Calculated properties

Within r2SCAN with HSE06 band edges, a film of VIr on GaSb(110) (remark: this method failed its lab check) is found to have an n-SBH of 0.44 eV and a p-SBH of 0.10 eV.

Within r2SCAN with HSE06 band edges, Pd2Ga on InGaAs2(001) (remark: this method failed its lab check) is found to have an n-SBH of -0.15 eV and a p-SBH of 0.66 eV.

Within r2SCAN+rVV10 with HSE06 band edges, a film of Bi(0001) on AlInN2(100) [wurtzite (11-20)] (remark: this method failed a lab check: a barrier's change between two metals on one substrate) is found to have an n-SBH of 0.80 eV and a p-SBH of 1.72 eV.

a film of MoN(11-20) on MgTiO3(01-12) was studied in r2SCAN+rVV10 with HSE06 band edges (remark: this method failed a lab check: a barrier's change between two metals on one substrate), where its n-SBH equals 0.84 eV and its p-SBH equals 4.43 eV.

Within r2SCAN with HSE06 band edges, a film of PtSn on AlGaN2(10-10) (remark: this method failed its lab check) is found to have an n-SBH of 2.21 eV and a p-SBH of 1.97 eV.

a film of RuAl on SiGe(110) was studied in r2SCAN with HSE06 band edges (remark: this method failed its lab check), where its n-SBH equals 0.86 eV and its p-SBH equals 0.18 eV.

a film of LaPt5 on InGaP2(110) was studied in r2SCAN with HSE06 band edges (remark: this method failed its lab check), where its n-SBH equals 0.89 eV and its p-SBH equals 0.84 eV.

HfGe2 on AlGaN2(000-1) was studied in r2SCAN with HSE06 band edges (remark: this method failed its lab check), where its n-SBH equals 2.09 eV and its p-SBH equals 2.09 eV.

a film of TaCr2 on ZnO(000-1) was studied in r2SCAN with HSE06 band edges (remark: this method failed its lab check), where its n-SBH equals 0.40 eV and its p-SBH equals 2.10 eV.

Within r2SCAN+rVV10 with HSE06 band edges, the Cr(110)/WS2 monolayer junction (remark: this method failed a lab check: a barrier's change between two contacts, against spectra) is found to have an n-SBH of 0.838 eV and a p-SBH of 1.228 eV.

a film of Rh(110) on BAs(110) was studied in r2SCAN+rVV10 with HSE06 band edges (remark: this method failed a lab check: a barrier's change between two metals on one substrate), where its n-SBH equals 1.46 eV and its p-SBH equals 0.30 eV.

Within r2SCAN with HSE06 band edges, a film of ScNiGa2 on β-Ga2O3(001) (remark: this method failed its lab check) is found to have an n-SBH of -0.08 eV and a p-SBH of 4.27 eV.

Al(001)/GaAs(001) interface with As termination and Be on the Ga site (impurity sheet density 1.56×10¹⁴ cm⁻²) was studied in r2SCAN (remark: the Fermi level reaches a band edge; an idealized interface; this method failed its lab check on Si and Ge), where its Schottky barrier height for electrons equals 0.92 eV and its p-type Schottky barrier height equals 0.04 eV.

Within r2SCAN with HSE06 band edges, a film of Sm on AlGaSb2(001) (remark: this method failed a lab check: a barrier's change between two contacts on one III–V crystal; this method failed a lab check: a barrier's change between two nitrides or other such compounds on Si or Ge; 4f levels left out) is found to have an n-SBH of 0.13 eV and a p-SBH of 0.72 eV.

Within r2SCAN with HSE06 band edges, a film of Pb on O-terminated diamond(111) (remark: this method failed its lab check) is found to have an n-SBH of 4.13 eV and a p-SBH of 1.17 eV.

Within r2SCAN, Sn_Si substitutional impurity at the NiSi2(001)∥Si(001) interface (impurity sheet density 1.69×10¹⁴ cm⁻²) (remark: an idealized interface; this method failed its lab check) is found to have a Schottky barrier height for electrons of 0.19 eV and a p-type Schottky barrier height of 0.59 eV.

Bi in place of Si at the interface of NiSi(101) on Si(111) (1.95×10¹⁴ per cm²) was studied in HSE06 (remark: an idealized interface; the same calculation in r2SCAN failed its lab check), where its Schottky barrier height for electrons equals 0.55 eV and its p-type Schottky barrier height equals 0.61 eV.

a film of Bi on InAlAs2(110) was studied in r2SCAN with HSE06 band edges (remark: this method failed a lab check: a barrier's change between two contacts on one III–V crystal; this method failed a lab check: a barrier's change between two nitrides or other such compounds on Si or Ge), where its n-SBH equals 0.60 eV and its p-SBH equals 0.76 eV.

a film of CuAu3(111) on BiNbO4(010) was studied in r2SCAN+rVV10 with HSE06 band edges (remark: this method failed a lab check: a barrier's change between two metals on one substrate), where its n-SBH equals 2.24 eV and its p-SBH equals 1.90 eV.

Within r2SCAN with hybrid band edges, an amorphous Si0.7Mg0.3O1.7/SiGe stack (remark: a learned potential made the glass; this method failed its lab check) is found to have a conduction band offset (CBO, barrier for electrons) of 2.66 eV and a valence band offset (VBO, barrier for holes) of 4.903 eV.

Au(001)/SrO-terminated cubic perovskite-type SrTiO3(001) was studied in r2SCAN+rVV10 with HSE06 band edges, where its n-SBH equals 1.85 eV.

Within r2SCAN with HSE06 band edges, a film of Sc5Si3 on Si(111), with F segregated at the interface (remark: this method failed its lab check) is found to have an n-SBH of 0.20 eV and a p-SBH of 0.92 eV.

amorphous Ga0.6Sc0.4O1.5 on GaN was studied in r2SCAN with hybrid band edges (remark: a learned potential made the glass; this method failed a lab check: barrier for electrons), where its conduction band offset (CBO, barrier for electrons) equals 1.024 eV.

a film of Pt2Si(112) on ZnSiAs2(101) was studied in r2SCAN+rVV10 with HSE06 band edges (remark: this method failed a lab check: a barrier's change between two metals on one substrate), where its n-SBH equals 1.22 eV and its p-SBH equals 0.47 eV.

Within r2SCAN with HSE06 band edges, a film of NiSb on AlGaN2(0001) (remark: this method failed its lab check) is found to have an n-SBH of 1.70 eV and a p-SBH of 2.48 eV.

Ag(001)/lithiophosphate-type Li3PO4(110) was studied in r2SCAN+rVV10 with HSE06 band edges, where its n-SBH equals 4.61 eV.

a film of HfMo2 on AlGaSb2(110) was studied in r2SCAN with HSE06 band edges (remark: this method failed its lab check), where its n-SBH equals 0.19 eV and its p-SBH equals 0.65 eV.

a film of TaSb2(10-1) on ZrS2(0001) was studied in r2SCAN+rVV10 with HSE06 band edges (remark: this method failed a lab check: a barrier's change between two metals on one substrate), where its n-SBH equals 0.29 eV and its p-SBH equals 1.38 eV.

Within r2SCAN+rVV10 with HSE06 band edges, a film of TaNi2(112) on BeO2H2(001) (remark: this method failed a lab check: a barrier's change between two metals on one substrate) is found to have an n-SBH of 2.45 eV and a p-SBH of 5.15 eV.

Within r2SCAN with HSE06 band edges, a film of Nb3Ga2 on ZnTe(110) (remark: this method failed its lab check) is found to have an n-SBH of 1.14 eV and a p-SBH of 0.82 eV.

P42/mnm IrO2(100) on Cmc21 Si2N2O(010) was studied in r2SCAN+rVV10 with HSE06 band edges (remark: this method failed a lab check: a barrier's change between two metals on one substrate), where its n-SBH equals 5.07 eV and its p-SBH equals 1.58 eV.

Within r2SCAN with HSE06 band edges, a film of TiN on H-terminated diamond(111) (remark: this method failed its lab check) is found to have an n-SBH of 3.91 eV and a p-SBH of 1.39 eV.